{"compound": "Zr₂AlC", "space_group": "R3m, no. 160", "method": "HSE03", "volume [Å³ per atom]": 17}
{"compound": "Hg3ZnSe2Te2", "space_group": "Amm2", "system": "on the lattice of Cd3ZnSe2Te2", "method": "r2SCAN meta-GGA", "lowest optical phonon at the zone centre (negative if imaginary) [cm⁻¹]": 10.57}
{"compound": "Ta2Nb3VAsP5", "space_group": "Cm", "method": "HSE06 hybrid DFT", "density of states within about 0.4 eV of the Fermi level [states/eV per atom]": 0.186}
{"compound": "NaZr₂BiTe₂", "space_group": "R3̄m, no. 166", "method": "r2SCAN meta-GGA", "volume [Å³ per atom]": 28}
{"compound": "MgGaInSe2Te2", "space_group": "C2", "method": "HISS", "calculated band gap [eV]": 2.3}
{"compound": "TaAu", "space_group": "Pmmn, no. 59", "method": "DFT (PBEsol)", "volume [Å³ per atom]": 17}
{"compound": "Mg₅CdS₃Se₃", "space_group": "Pmm2, no. 25", "method": "HSE06 hybrid DFT", "calculated band gap [eV]": 2.0}
{"compound": "SnBiO₂I", "space_group": "I4mm, no. 107", "method": "r²SCAN+rVV10", "lowest optical phonon at the zone centre (negative if imaginary) [cm⁻¹]": 65.23, "mean lattice thermal conductivity at 300 K [W/(m K)]": 3.932, "lattice thermal conductivity across the c axis at 300 K [W/(m K)]": 5.408, "lattice thermal conductivity along the c axis at 300 K [W/(m K)]": 0.979, "mean lattice thermal conductivity at 300 K with a single isotope of each element [W/(m K)]": 3.940}
{"compound": "Cr₂Sn", "space_group": "I4/mmm, no. 139", "method": "DFT (PBEsol)", "density [g/cm³]": 8.824, "mean distance to the nearest neighbour [Å]": 2.548, "lattice constant a [Å]": 3.066, "lattice constant c [Å]": 8.919, "mean distance from the Sn site to its 14 nearest neighbours [Å]": 2.833}
{"compound": "Nb₂VSi₂", "space_group": "P4/mbm, no. 127", "method": "SevenNet-0 (machine-learned potential)", "shear modulus (Hill average) [GPa]": 44.12, "Young's modulus (Hill average) [GPa]": 122.1, "elastic constant C11 [GPa]": 215.6, "elastic constant C12 [GPa]": 142.5, "elastic constant C13 [GPa]": 164.2, "elastic constant C33 [GPa]": 209.4}
{"compound": "TaNbAu3", "space_group": "Cmcm", "method": "PET-OMAD-S (machine-learned potential)", "volume [Å³ per atom]": 17}
{"compound": "BaCrNiAs₂", "space_group": "I4̄m2, no. 119", "system": "biaxial ε_∥ = +1.2%, (100) plane", "method": "PET-OMat-S (machine-learned potential)", "volume [Å³ per atom]": 21}
{"compound": "B₄N₂PAs", "space_group": "Pmm2, no. 25", "method": "PET-MAD-S 1.6 (machine-learned potential)", "remark": "without LO-TO splitting", "highest zone-center phonon frequency [cm⁻¹]": 972}
{"compound": "Ni₄Ga₄SiGe", "space_group": "C2/m, no. 12", "method": "SOGGA", "density of states within about 0.4 eV of the Fermi level [states/eV per atom]": 0.289}
{"compound": "Sr₃YO", "space_group": "Pm3̄m, no. 221", "method": "DFT-LDA", "calculated band gap [eV]": 0.0}
{"compound": "LuRu₂P₂", "space_group": "I4/mmm, no. 139", "method": "HSE06 hybrid DFT", "remark": "without LO-TO splitting", "highest zone-center phonon frequency [cm⁻¹]": 472}
{"compound": "ZrTaSn2S8", "space_group": "C2/m", "method": "HSE06 hybrid DFT", "volume [Å³ per atom]": 24}
{"compound": "InAl2P2Sb", "space_group": "I-4m2", "system": "at 8 GPa", "method": "PET-OMat-S (machine-learned potential)", "volume [Å³ per atom]": 23}
{"compound": "Sc₂O₂S (scandium oxysulfide)", "space_group": "P3̄m1, no. 164", "system": "uniaxial strain ε = -4.5% along [0001]", "method": "DSH", "calculated smallest direct gap [eV]": 4.519}
{"compound": "Sc₂InAlN₄", "space_group": "Pm, no. 6", "system": "(010) plane strained biaxially by +1.5%, remaining dimensions unchanged", "method": "DFT-LDA", "calculated smallest direct gap [eV]": 1.947}
{"compound": "RbCl₂F", "space_group": "P4/mmm, no. 123", "system": "uniaxial strain ε = -0.5% along [100]", "method": "B3LYP", "remark": "without LO-TO splitting", "highest zone-center phonon frequency [cm⁻¹]": 465}
{"compound": "TaNi₄", "space_group": "I4/m, no. 87", "method": "r2SCAN meta-GGA", "remark": "without LO-TO splitting", "highest zone-center phonon frequency [cm⁻¹]": 250}
{"compound": "Cd₂HgS₂Se", "space_group": "Imm2, no. 44", "method": "PBEsol+U", "remark": "doubtful: the gap is so narrow that the bands may be inverted", "mean electron effective mass [electron masses]": 0.03}
{"compound": "HfMoS3Te", "space_group": "P3m1", "method": "PBEsol+DMFT", "largest lasting moment of a d shell in the paramagnet [μB]": 0.101, "largest instantaneous moment of a d shell [μB]": 1.751, "mass enhancement of the quasiparticles": 1.028}
{"compound": "CuBiS2", "space_group": "Pnma", "method": "DFT (PBEsol)", "remark": "without LO-TO splitting", "highest zone-center phonon frequency [cm⁻¹]": 324}
{"compound": "HfNiPtPd", "space_group": "Pmmm, no. 47", "method": "DFT (PBEsol)", "resistivity at 300 K [μΩ cm]": 11}
{"compound": "Pd₅PtGe₃", "space_group": "Amm2, no. 38", "method": "PET-OMat-S (machine-learned potential)", "transverse speed of sound in a polycrystal [km/s]": 1.800, "elastic Debye temperature [K]": 242.7}
{"compound": "Y₂Ni₂Cu", "space_group": "Immm, no. 71", "method": "r2SCAN meta-GGA", "density of states within about 0.2 eV of the Fermi level [states/eV per atom]": 0.559, "shear modulus (Hill average) [GPa]": 26.39, "Young's modulus (Hill average) [GPa]": 72.69, "Poisson's ratio (Hill average)": 0.377, "longitudinal speed of sound in a polycrystal [km/s]": 4.465, "transverse speed of sound in a polycrystal [km/s]": 1.983}
{"compound": "fluorite-type cobalt disilicide", "method": "PBEsol+DMFT", "largest lasting moment of a d shell in the paramagnet [μB]": 0.037, "largest instantaneous moment of a d shell [μB]": 1.273, "mass enhancement of the quasiparticles": 1.109}
{"compound": "MgAu₂SnTe₄", "space_group": "I4̄, no. 82", "method": "r2SCAN meta-GGA", "remark": "without LO-TO splitting", "highest zone-center phonon frequency [cm⁻¹]": 244}
{"compound": "Rb₃NbSeTe₃", "space_group": "R3m, no. 160", "system": "biaxial ε_∥ = +1.2%, (0001) plane", "method": "PET-MAD-S 1.6 (machine-learned potential)", "volume [Å³ per atom]": 42}
{"compound": "TmBi₂O₄Br", "space_group": "P4/mmm, no. 123", "system": "biaxial ε_∥ = +0.75%, (001) plane", "method": "PBEsol+U+SOC", "largest spin moment on one atom [μB]": 1.319, "largest orbital moment on one atom, in size [μB]": 1.710}